Task: estimate the r2SCAN+rVV10 with HSE06 band edges result for a 3C-Ag (111)/rhombohedral BiAlO₃ (112̄0) stack (remark: this method failed a lab check: a barrier's change between two metals on one substrate).
Answer: electron barrier 0.77 eV